First-principles data

According to PBEsol, CoMnPt₆ (P4mm) has a density of states within about 0.4 eV of the Fermi level of 1.119 states/eV per atom and a largest spin moment on one atom of 3.720 μB.

At the SevenNet-0 (machine-learned potential) level, MgS₆Sc₂Si (R3̄) shows a shear modulus (Hill average) of 27.27 GPa, a Young's modulus (Hill average) of 70.94 GPa, an elastic constant C11 of 90.61 GPa, an elastic constant C12 of 38.90 GPa, an elastic constant C13 of 39.83 GPa and an elastic constant C33 of 119.3 GPa.

According to LDA, C₅H₁₃Cl₃N₂Zn (P2₁) has a computed smallest direct gap of 4.871 eV.

According to rev-vdW-DF2, BiFe₂NbO₆ (R3) has a net moment of 0.8 μB/atom.

At the PBEsol level, AgW (Pm3̄m) (at 6 GPa) (remark: without LO-TO splitting) shows a top optical phonon of 169 cm-1.

According to PET-OMat-S (machine-learned potential), BiCa₂I (P4/mmm) has an energy of formation of -1.1 eV/atom.

At the HSE06+D3 level, AsS₂Sb₂ (C2/m) (ε_biax = +1.5% in the (100) plane) shows a lattice constant a of 10.80 Å, a lattice constant b of 3.991 Å, a lattice constant c of 12.65 Å, a density of 5.174 g/cm³, a mean distance to the nearest neighbour of 2.448 Å and a shortest distance from As to its first shell of neighbours of 2.427 Å. Measurements on unstrained AsS2Sb2 (pääkkönenite, C2/m) find a density of 5.21 g/cm³ (calculated from X-ray cell).

At the PBEsol level, BaCl₂HgO₂Pb (Cm) shows a volume of 23 Å³/atom.

According to rev-vdW-DF2, S₈SnTi₂Zr (P2) has a density of states within about 0.4 eV of the Fermi level of 0.169 states/eV per atom.

According to LDA, Ag₂CrO₂ (P3̄m1) (↑↑ spin arrangement) has a volume of 12 Å³/atom.

At the optPBE-vdW level, HfPd₇ (Fm3̄m) (at 3 GPa) shows a volume of 16 Å³/atom.

At the r²SCAN level, Ga₂Mo (P6₂22) shows a density of states within about 0.4 eV of the Fermi level of 0.381 states/eV per atom.